Computed values

Within RPBE, the (100) surface plane of Y6OsInSn (Immm, no. 71) is found to have a hydrogen adsorption energy calculated with the RPBE functional of -0.93 eV.